DFT results

Crystal & Symmetry & Case & Functional & Remark & Result \\
\hline
WMoSe2Te2 & P-6m2 & - & optB88-vdW & doubtful: the gap is so narrow that the bands may be inverted & m$_h$* (harmonic average over directions) 0.662 m_e \\
GaPSe$_4$ & I$\bar{4}$, #82 & ε$_{biax}$ = -2.4% in the (001) plane & RPBE & doubtful & m$_h$* (harmonic average over directions) 0.890 m_e \\
demicheleite-(I) (bismuth sulfoiodide) & - & - & rev-vdW-DF2 & doubtful & m$_h$* (harmonic average over directions) 0.681 m_e \\
germanium disulfide & Ibam, #72 & ε$_{biax}$ = -1.2% in the (001) plane & SCAN & - & m$_h$* (harmonic average over directions) 1.724 m_e \\
O$_8$ScSi$_2$Ta & I$\bar{4}$m2, #119 & - & rSCAN & - & m$_h$* (harmonic average over directions) 2.514 m_e \\
InSc3O6 & Cm & - & GGA-PBE & - & m$_h$* (harmonic average over directions) 2.992 m_e \\
Bi$_2$O$_6$RuTi & R3, #146 & - & GGA-PBEsol & - & m$_h$* (harmonic average over directions) 1.535 m_e \\
Al2SeS & P63mc & - & DFT-LDA & - & m$_h$* (harmonic average over directions) 0.465 m_e \\
CsFGeI$_2$ & P4/mmm, #123 & - & GGA-PBEsol & - & m$_h$* (harmonic average over directions) 0.070 m_e; G$_H$ 15.47 GPa; Hill-averaged Young's modulus 39.37 GPa; C$_{11}$ 58.10 GPa; C$_{12}$ 6.16 GPa \\
AlIn$_2$O$_6$Sc & Cm, #8 & -0.5% uniaxial strain parallel to [100] & GGA-PBE & doubtful & m$_h$* (harmonic average over directions) 2.549 m_e \\
As$_2$B$_4$GaN$_3$ & Cm, #8 & - & r2SCAN+D3(BJ) & - & m$_h$* (harmonic average over directions) 0.498 m_e \\
ordered Ga$_{1.5}$Al$_{0.5}$O$_3$ & Cm, #8 & ε$_{biax}$ = +2% in the (001) plane & GGA-PBE & doubtful & m$_h$* (harmonic average over directions) 0.912 m_e \\
TiSn2S3Se3 & P3m1 & +2.4% biaxial strain in the (0001) plane & PBE+D3(BJ) & doubtful: the gap is so narrow that the bands may be inverted & m$_h$* (harmonic average over directions) 0.581 m_e \\
MoS$_7$TeW$_3$ & - & atomically thin sheet, in-plane strain: -2.4%, biaxial & revTPSS & - & m$_h$* (harmonic average over directions) 7.212 m_e \\
ordered W$_{0.25}$Mo$_{0.75}$Te$_2$ & Pmm2, #25 & ε$_{biax}$ = +1.6% in the (010) plane & rev-vdW-DF2 & doubtful & m$_h$* (harmonic average over directions) 1.300 m_e; total energy per atom referenced to zero strain 5.761 meV per atom \\
Al$_5$N$_6$Sc & R3, #146 & ε$_{biax}$ = +1% in the (11$\bar{2}$0) plane & DFT-LDA & doubtful & m$_h$* (harmonic average over directions) 2.086 m_e \\
ordered Zr$_{0.25}$Ti$_{0.75}$O$_2$ & Cmmm, #65 & - & GGA-PBE & - & m$_h$* (harmonic average over directions) 2.488 m_e \\
BCuS$_2$ & I$\bar{4}$2d, #122 & ε$_{biax}$ = +2.4% in the (001) plane & GLLB-SC & - & m$_h$* (harmonic average over directions) 0.606 m_e \\
In2Al2S5O & C2 & - & GGA-PBEsol & - & m$_h$* (harmonic average over directions) 1.063 m_e \\
SSe$_3$SnZr & P3m1, #156 & +2.4% equibiaxial strain in (0001), other strain components zero & r2SCAN+rVV10 & - & m$_h$* (harmonic average over directions) 0.742 m_e; total energy per atom referenced to zero strain 13.20 meV per atom; average in-plane stress (σ$_{xx}$ + σ$_{yy}$)/2 (tensile > 0) 3.295 GPa \\
W3MoS4Se4 & P3m1 & -3% biaxial strain in the (0001) plane, other dimensions held & GLLB-SC & doubtful & m$_h$* (harmonic average over directions) 0.782 m_e \\
SSeW & P$\bar{6}$m2, #187 & ε$_{biax}$ = -1% in the (0001) plane & PBE+D3(BJ) & - & m$_h$* (harmonic average over directions) 0.753 m_e; total energy per atom referenced to zero strain 3.398 meV per atom; average in-plane stress (σ$_{xx}$ + σ$_{yy}$)/2 (tensile > 0) -2.797 GPa \\
litharge (lead(II) oxide) & - & - & r2SCAN+rVV10 & doubtful & m$_h$* (harmonic average over directions) 2.173 m_e \\
IGZO & R3m, #160 & ε$_{biax}$ = -0.75% in the (0001) plane & r2SCAN meta-GGA & doubtful & m$_h$* (harmonic average over directions) 1.201 m_e \\